compound	case	functional	remark	result
B2H6 adsorbed on bare amorphous InGaZnO4	coverage 0.86 per nm², intact	r2SCAN+rVV10	one small patch, and a learned potential made the glass; at best metastable, as a reacted form is lower in r2SCAN+rVV10	deformation energy of the surface 0.09 eV; deformation energy of the adsorbate 0.08 eV; interaction energy of the deformed adsorbate and surface -0.94 eV; nonlocal dispersion term of the adsorption energy -0.20 eV
H<sub>2</sub> on clean monoclinic HfO<sub>2</sub>(-111)	coverage 0.76 per nm², intact	r2SCAN+rVV10	-	deformation energy of the surface 0.01 eV; deformation energy of the adsorbate 0.00 eV; interaction energy of the deformed adsorbate and surface -0.22 eV; nonlocal dispersion term of the adsorption energy -0.06 eV; zero-point energy change on adsorption 0.10 eV; highest harmonic wavenumber of the adsorbate 4268 cm-1
adsorption system of RuO<sub>4</sub> on hydroxylated Y<sub>2</sub>O<sub>3</sub>(111) (bixbyite), 3.1 bridging OH nm^-2	coverage 0.52 per nm², intact	r2SCAN+rVV10	the gap nearly closes, so it's sensitive to the cell and method	deformation energy of the surface 0.39 eV; deformation energy of the adsorbate 1.14 eV; interaction energy of the deformed adsorbate and surface -3.13 eV; nonlocal dispersion term of the adsorption energy -0.37 eV; zero-point energy change on adsorption 0.01 eV; highest harmonic wavenumber of the adsorbate 902 cm-1
adsorbed H<sub>2</sub>O on a bare β-Ga<sub>2</sub>O<sub>3</sub> (010) surface	coverage 0.73 per nm², intact	r2SCAN+rVV10	the surface is metastable, as it has a lower form	deformation energy of the surface 0.39 eV; deformation energy of the adsorbate 0.41 eV; interaction energy of the deformed adsorbate and surface -2.55 eV; nonlocal dispersion term of the adsorption energy -0.13 eV; zero-point energy change on adsorption 0.06 eV; highest harmonic wavenumber of the adsorbate 3811 cm-1
Si(NMe2)4 adsorbed on α-cristobalite SiO2(101) with 4.9 single silanols per nm²	coverage 0.61 per nm², intact	r2SCAN+rVV10	-	deformation energy of the surface 0.22 eV; deformation energy of the adsorbate 0.11 eV; interaction energy of the deformed adsorbate and surface -1.32 eV; nonlocal dispersion term of the adsorption energy -0.46 eV
isobutane adsorbed on bare Cu(111)	coverage 1.14 per nm², intact	r2SCAN+rVV10	-	deformation energy of the surface 0.00 eV; deformation energy of the adsorbate 0.02 eV; interaction energy of the deformed adsorbate and surface -0.52 eV; nonlocal dispersion term of the adsorption energy -0.33 eV
CH<sub>2</sub> on clean α-Al<sub>2</sub>O<sub>3</sub>(0001)	coverage 0.73 per nm², intact	r2SCAN+rVV10	-	deformation energy of the surface 0.91 eV; deformation energy of the adsorbate 0.19 eV; interaction energy of the deformed adsorbate and surface -3.89 eV; nonlocal dispersion term of the adsorption energy -0.14 eV; zero-point energy change on adsorption 0.27 eV; highest harmonic wavenumber of the adsorbate 3177 cm-1
MoO<sub>2</sub>Cl<sub>2</sub> on θ = 0.25 ML O (hcp hollows, 2×2) on Ru(0001)	coverage 0.99 per nm², intact	r2SCAN+rVV10	at best metastable, as a reacted form is lower in r2SCAN+rVV10	deformation energy of the surface 0.86 eV; deformation energy of the adsorbate 3.15 eV; interaction energy of the deformed adsorbate and surface -6.51 eV; nonlocal dispersion term of the adsorption energy -0.74 eV; zero-point energy change on adsorption 0.00 eV; highest harmonic wavenumber of the adsorbate 998 cm-1